Computed values

According to PBEsol on r²SCAN geometries, Co replacing Pt in PtAl$_{2}$ (platinum dialuminide) (space group Fm$\bar{3}$m) (Δμ$_{i}$ ≤ 0 and vacancy E$_{f}$ ≥ 0 as the only bounds on the rich limits, no limits from other compounds) (remark: not checked against measurements) has a solution energy (Pt-rich, Co from bulk Co) of 1.85 eV and a solution energy (Al-rich, Co from bulk Co) of -0.75 eV.
At the RPBE on rescaled r²SCAN geometries level, P at a vacancy trap on the Si sublattice of Ni$_{3}$Si (trinickel silicide) (space group Pm$\bar{3}$m) (P coordination: 12 Ni, incl. E$_{f}$(V_Si) vs. elemental Si, P source: PH$_{3}$, H$_{2}$ released) (remark: not checked against measurements) shows a solution energy (without zero-point energy) of 0.84 eV and a solution energy (with zero-point energy from r2SCAN) of 0.65 eV.
At the HSE06 on r²SCAN geometries level, amorphous Y$_{2}$O$_{3}$ with one added Ir atom (q = -1 e, Fermi level in mid-gap, arithmetic mean over the global-minimum sites of the cells) (remark: not checked against measurements; a learned potential made the glass) shows a solution energy (against a free Ir atom) of -3.13 eV.
According to optB86b-vdW on r²SCAN geometries, K replacing Ni in NiAl (nickel monoaluminide) (space group Pm$\bar{3}$m) (remark: not checked against measurements; may not be converged with the cell's size) has a solution energy (against bulk K and bulk Ni) of 6.39 eV.
At the DFT-r2SCAN level, an extra Fe atom in hydrogenated amorphous silicon carbonitride (SiCN:H) with 39% H (charge +2, Fermi level at mid-gap, mean over cells' lowest sites) (remark: not checked against measurements; the glass is a bond-switching model; the glass settled further in some cells) shows a solution energy (against bulk Fe) of 4.04 eV and a solution energy (against a free Fe atom) of -0.58 eV.
According to HSE06 on r²SCAN geometries, an extra Nb atom in hydrogenated amorphous silicon nitride (SiN:H) with 20% H (charge +4, Fermi level at mid-gap, mean over cells' lowest sites) (remark: not checked against measurements; the glass is a bond-switching model; the guest binds to a flaw of the glass in some cells) has a solution energy (against a free Nb atom) of -0.41 eV.
According to RPBE on r²SCAN geometries, Sb replacing N in TiTaN$_{2}$ (space group I4$_{1}$/amd) (alloy with an ordered atomic arrangement) (remark: not checked against measurements) has a solution energy (against bulk Sb and N2) of 9.17 eV.
At the PBEsol on r²SCAN geometries level, Ge replacing Al in RhAl (rhodium aluminide) (space group Pm$\bar{3}$m) (Δμ$_{i}$ ≤ 0 and vacancy E$_{f}$ ≥ 0 as the only bounds on the rich limits, no limits from other compounds) (remark: not checked against measurements) shows a solution energy (Rh-rich, Ge from bulk Ge) of -0.54 eV and a solution energy (Al-rich, Ge from bulk Ge) of 1.39 eV.
According to r²SCAN+rVV10 on r²SCAN geometries, amorphous ZrO$_{2}$ with one added Mo atom (q = +4 e, Fermi level in mid-gap, arithmetic mean over the global-minimum sites of the cells) (remark: not checked against measurements; a learned potential made the glass) has a solution energy (against bulk Mo) of -0.82 eV and a solution energy (against a free Mo atom) of -6.81 eV.
At the PBEsol on r²SCAN geometries level, an extra Al atom in amorphous W2N (relaxed from the largest voids, mean over sites) (remark: not checked against measurements; a learned potential made the glass; the glass settled further at some sites; an estimate, as the glass settled further at some sites) shows a solution energy (against bulk Al) of -0.26 eV.
According to r²SCAN+rVV10 on rescaled r²SCAN geometries, P at a vacancy trap on the Al sublattice of NbAl$_{3}$ (niobium trialuminide) (space group I4/mmm) (most stable of the nonequivalent Al vacancy sites, P with 8 Al and 4 Nb neighbors, including vacancy formation, P uptake from PH$_{3}$ with H$_{2}$ evolution, Al chemical potential set by pure Al) (remark: not checked against measurements) has a solution energy (without zero-point energy) of 0.56 eV and a solution energy (with zero-point energy from r2SCAN) of 0.36 eV.
At the PBEsol on r²SCAN geometries level, amorphous W$_{50}$Si$_{20}$N$_{30}$ with one added In atom (largest interstitial voids as initial sites, relaxed, arithmetic mean over sites) (remark: not checked against measurements; a learned potential made the glass; an estimate, as the glass settled further at some sites; the glass settled further at some sites) shows a solution energy (against bulk In) of 0.98 eV.
According to RPBE on r²SCAN geometries, amorphous Ru$_{46}$W$_{28}$N$_{26}$ with one added Hf atom (largest interstitial voids as initial sites, relaxed, arithmetic mean over sites) (remark: not checked against measurements; a learned potential made the glass) has a solution energy (against bulk Hf) of -1.59 eV.
According to DFT-r2SCAN, Pt replacing Ir in IrO$_{2}$ (iridium oxide) (space group P4$_{2}$/mnm) (Δμ$_{i}$ ≤ 0 and vacancy E$_{f}$ ≥ 0 as the only bounds on the rich limits, no limits from other compounds) (remark: not checked against measurements) has a solution energy (Ir-rich, Pt from bulk Pt) of 1.11 eV and a solution energy (O-rich, Pt from bulk Pt) of -1.74 eV.
According to RPBE on r²SCAN geometries, Ge on Ta's site in Ta2N (space group P-31m) (rich limits set by the pure elements or spontaneous vacancies, ignoring other compounds) (remark: not checked against measurements) has a solution energy (Ta-rich, Ge from bulk Ge) of 3.11 eV and a solution energy (N-rich, Ge from bulk Ge) of 1.94 eV.
At the PBEsol on r²SCAN geometries level, Ti replacing Al in Ru$_{2}$Al$_{3}$ (space group I4/mmm) (lowest-energy inequivalent site, rich limits bounded by the elemental phases or spontaneous vacancy formation, competing compounds not considered) (remark: not checked against measurements) shows a solution energy (Ru-rich, Ti from bulk Ti) of -1.56 eV and a solution energy (Al-rich, Ti from bulk Ti) of -0.45 eV.
According to RPBE on rescaled r²SCAN geometries, interstitial Br in TaN (space group P-62m) (most stable site, Br takes a site of N and pushes that atom out, Br next to 5 Ta and 4 N, host N displaced off the lattice sites, Br taken from HBr with release of H2) (remark: not checked against measurements; the small cell strains the interstitial, raising its energy) has a solution energy (without zero-point energy) of 9.53 eV and a solution energy (with zero-point energy from r2SCAN) of 9.56 eV.
At the PBEsol on r²SCAN geometries level, Sn on Mo's site in MoP (space group P-6m2) (remark: not checked against measurements) shows a solution energy (against bulk Sn and bulk Mo) of 4.97 eV.
According to PBEsol on r²SCAN geometries, amorphous W$_{36}$Si$_{14}$N$_{50}$ with one added Na atom (largest interstitial voids as initial sites, relaxed, arithmetic mean over sites) (remark: not checked against measurements; a learned potential made the glass; the glass settled further at some sites) has a solution energy (against bulk Na) of -1.00 eV.
According to DFT-r2SCAN, Sn on Hf's site in HfB2 (space group P6/mmm) (rich limits set by the pure elements or spontaneous vacancies, ignoring other compounds) (remark: not checked against measurements; may not be converged with the cell's size) has a solution energy (Hf-rich, Sn from bulk Sn) of 7.28 eV and a solution energy (B-rich, Sn from bulk Sn) of 4.07 eV.
According to optB86b-vdW on r²SCAN geometries, Cd replacing C in Ta$_{2}$C (tantalum hemicarbide) (space group P$\bar{3}$m1) (Δμ$_{i}$ ≤ 0 and vacancy E$_{f}$ ≥ 0 as the only bounds on the rich limits, no limits from other compounds) (remark: not checked against measurements) has a solution energy (Ta-rich, Cd from bulk Cd) of 7.27 eV and a solution energy (C-rich, Cd from bulk Cd) of 9.26 eV.
At the PBEsol on r²SCAN geometries level, amorphous Pd$_{80}$Si$_{20}$ with one added Nb atom (largest interstitial voids as initial sites, relaxed, arithmetic mean over sites) (remark: not checked against measurements; a learned potential made the glass) shows a solution energy (against bulk Nb) of -0.09 eV.
According to DFT-r2SCAN, Pt on Si's site in TiSi (space group Pnma) (remark: not checked against measurements) has a solution energy (against bulk Pt and bulk Si) of 0.38 eV.
According to optB86b-vdW on r²SCAN geometries, Ir on Hf's site in Hf (space group P63/mmc) (remark: not checked against measurements) has a solution energy (against bulk Ir) of -0.72 eV.
At the DD-PBE0 on r²SCAN geometries level, amorphous Al$_{2}$SiO$_{5}$ with one added Rh atom (q = +1 e, Fermi level in mid-gap, arithmetic mean over the global-minimum sites of the cells) (remark: not checked against measurements; a learned potential made the glass) shows a solution energy (against a free Rh atom) of -2.51 eV.
According to optB86b-vdW on r²SCAN geometries, Hf replacing Si in NiSi$_{2}$ (nickel disilicide) (space group Fm$\bar{3}$m) (remark: not checked against measurements) has a solution energy (against bulk Hf and bulk Si) of 0.05 eV.
According to RPBE on r²SCAN geometries, amorphous W$_{36}$Si$_{14}$N$_{50}$ with one added Be atom (largest interstitial voids as initial sites, relaxed, arithmetic mean over sites) (remark: not checked against measurements; a learned potential made the glass) has a solution energy (against bulk Be) of -0.67 eV.
According to DFT-r2SCAN, Zn replacing C in NbC (niobium monocarbide) (space group Fm$\bar{3}$m) (remark: not checked against measurements) has a solution energy (against bulk Zn and diamond) of 3.37 eV.
At the DFT-r2SCAN level, B trapped at a vacancy of V in V2N (space group P-31m) (B next to 1 N, including the vacancy's formation, B taken from α-rhombohedral B, removed V referred to the pure element) (remark: not checked against measurements) shows a solution energy (without zero-point energy) of 3.07 eV.
At the PBEsol on r²SCAN geometries level, Sc replacing Ta in Ta$_{4}$N$_{5}$ (space group I4/m) (remark: not checked against measurements) shows a solution energy (against bulk Sc and bulk Ta) of -1.58 eV.
At the DD-PBE0 on r²SCAN geometries level, W interstitial in hydrogenated amorphous silicon (a-Si:H, 10 at.% H) (for q = 0, averaged over cells with only the lowest-energy site of each counted) (remark: not checked against measurements; a learned potential made the glass) shows a solution energy (against a free W atom) of -7.97 eV.
According to RPBE on r²SCAN geometries, Mg replacing W in WN (tungsten mononitride) (space group Pm$\bar{3}$m) (remark: not checked against measurements) has a solution energy (against bulk Mg and bulk W) of 1.16 eV.